Simulation summary

Crystal; System; Theory; Remark; Intrinsic coercive field from the maximum slope of the switching path, forward [MV/cm]; E_c (intrinsic, max. path slope, backward) [MV/cm]
Zn/Si co-substituted wurtzite GaN with cation-site fractions of 8.33% Zn and 8.33% Si; (0001) film at +2% biaxial strain, one quasi-random Ga40Zn4Si4N48 cell, uniform polarization reversal through the layered hexagonal structure; r2SCAN+rVV10; "this method missed its lab check; real films switch at far lower fields"; 37.5; 37.1
polar orthorhombic (Pca21) HfO2 with Gd on 12.5% of the cation sites and compensating vacancies on 3.12% of the O sites; (111) film at 0% biaxial strain, one quasi-random Hf28Gd4O62 cell, uniform polarization reversal with oxygen crossing the cation planes, through Pbcm; DFT-PBEsol; "the same calculation in r2SCAN+rVV10 missed its lab check; real films switch at far lower fields"; 23.4; 28.9
polar orthorhombic (Pca21) Hf0.75Zr0.25O2 with Ti on 6.25% of the cation sites; stress-free, one quasi-random Hf23Zr7Ti2O64 cell, uniform polarization reversal with the polar and spacer layers swapping roles; DFT-r2SCAN; "the same calculation in r2SCAN+rVV10 missed its lab check; another path to the same state is lower; real films switch at far lower fields"; 14.1; 13.1
polar o-HfO₂ with 12.5% of the cations replaced by Ce; (001) film at -2% biaxial strain, one quasi-random Hf28Ce4O64 cell, uniform polarization reversal through the tetragonal structure; DFT (LDA); "the same calculation in r2SCAN+rVV10 missed its lab check; real films switch at far lower fields"; 12.4; 11.5